When LiRuSn$_4$ [I4/mcm] (relaxed using the r2SCAN functional) is calculated with r2SCAN + Boltzmann transport with a constant mean free path (remark: this method missed its lab check; so anisotropic that a polycrystal's value can lie far from the mean), the apparent carrier density from the size of the mean Hall coefficient at 295 K is 0.630 ×10²² cm⁻³ and the Hall mobility at 295 K per nm of mean free path is 4.79 cm²/(V s).
We ran r2SCAN + Boltzmann transport with a constant mean free path on CaCu$_2$Si$_2$ [I4/mmm] (relaxed using the r2SCAN functional) (remark: this method missed its lab check) and found that its apparent carrier density from the size of the mean Hall coefficient at 295 K is 9.23 ×10²² cm⁻³ and its Hall mobility at 295 K per nm of mean free path is 0.549 cm²/(V s).
We ran r2SCAN + Boltzmann transport with a constant mean free path on ScFeB$_4$ [Pbam] (relaxed using the r2SCAN functional, c the shortest axis and b the longest) (remark: this method missed its lab check) and found that its apparent carrier density from the size of the mean Hall coefficient at 295 K is 1.97 ×10²² cm⁻³ and its Hall mobility at 295 K per nm of mean free path is 1.31 cm²/(V s).
We ran r2SCAN + Boltzmann transport with a constant mean free path on YPtIn [P-62m] (relaxed using the r2SCAN functional) (remark: this method missed its lab check; so anisotropic that a polycrystal's value can lie far from the mean) and found that its apparent carrier density from the size of the mean Hall coefficient at 295 K is 1.27 ×10²² cm⁻³ and its Hall mobility at 295 K per nm of mean free path is 3.26 cm²/(V s).